Computed values

According to r2SCAN+rVV10, Pbcn FeAl3Si2(001) on I-4 ZnIn2Te4(100) (remark: this method failed a lab check: work of separation) has a work of separation of 1.21 J/m². According to r2SCAN+rVV10, cubic Au(111)/rhombohedral CaSnF$_{6}$(01$\bar{1}$2) (remark: this method failed a lab check: work of separation) has a work of separation of 0.330 J/m². According to r2SCAN+rVV10, F-43m AlP(110) on P2/c Lu2WO6(001) has a work of separation of 2.05 J/m², a shortest distance across of 1.77 Å and an interface dipole of 1.24 eV. At the r2SCAN+rVV10 with HSE06 band edges level, tetragonal BaHI(001) on top of hexagonal MoSe$_{2}$(0001) shows a valence offset (film less substrate) of -0.740 eV and a conduction offset (film less substrate) of 1.35 eV. According to r2SCAN+rVV10 with HSE06 band edges, cubic BaTe(100) on top of tetragonal Cu$_{2}$ZnSnS$_{4}$(001), coincidence cell 2 has a valence offset (film less substrate) of 0.256 eV and a conduction offset (film less substrate) of 0.970 eV. According to r2SCAN+rVV10, cubic CoSi$_{2}$(111)/tetragonal AgGaTe$_{2}$(101) has a shortest distance across of 2.54 Å and an interface dipole of 0.898 eV. According to r²SCAN, Ruddlesden–Popper Ba$_{3}$Zr$_{2}$O$_{7}$ (partner: Ag(111), face: (0 0 1)) has a work of adhesion to Ag(111) by r2SCAN of 0.31 J/m², a wetting ratio with Ag(111) by r2SCAN of 0.17 and an energy of the interface with Ag(111) by r2SCAN of 1.18 J/m². At the r2SCAN+rVV10 with HSE06 band edges level, P-4m2 Si3Ge(112) [diamond structure (110)] on P-4m2 Ga2AsP(112) [zincblende (110)] shows a valence offset (film less substrate) of 0.256 eV and a conduction offset (film less substrate) of -0.679 eV. According to r2SCAN+rVV10 with HSE06 band edges, tetragonal SnO(001) on top of tetragonal PbTiO$_{3}$(210) has a valence offset (film less substrate) of 1.60 eV and a conduction offset (film less substrate) of -1.01 eV. According to r2SCAN+rVV10, P63/mmc C(0001) on Pnma Ca2GeO4(100) has a shortest distance across of 2.82 Å and an interface dipole of 0.000379 eV. At the r2SCAN+rVV10 level, orthorhombic ScAlN$_{2}$(010) [wurtzite (10-10)]/cubic SrF$_{2}$(110) shows a work of separation of 1.08 J/m², a shortest distance across of 2.12 Å and an interface dipole of 1.85 eV. At the r2SCAN+rVV10 level, SrSc$_{4}$Pt$_{5}$ in P4/mmm, tetragonal shows a density of 11.04 g/cm³, an energy above competing phases of 4 meV/atom, a cohesive energy of 6.14 eV/atom and a states at Fermi level of 0.48 per eV per atom. According to r2SCAN+rVV10, tetragonal Sn(110)/hexagonal NiAs(10$\bar{1}$0) has a work of separation of 1.41 J/m², a shortest distance across of 2.62 Å and a contact potential of -0.517 eV. According to r2SCAN+rVV10, orthorhombic Ca$_{2}$SnO$_{4}$(101)/cubic CaF$_{2}$(110), coincidence cell 2 has a work of separation of 1.13 J/m², a shortest distance across of 2.22 Å and an interface dipole of 0.414 eV. At the r2SCAN+rVV10 level, P42/nmc HfO2(001) on R-3m Sr3V2O8(01-12) shows a work of separation of 0.951 J/m², a shortest distance across of 2.18 Å and an interface dipole of 1.88 eV. At the r2SCAN+rVV10 with HSE06 band edges level, trigonal BaMg$_{2}$As$_{2}$(10$\bar{1}$1) on top of orthorhombic RbO(011), coincidence cell 2 shows a valence offset (film less substrate) of 0.479 eV and a conduction offset (film less substrate) of -1.45 eV.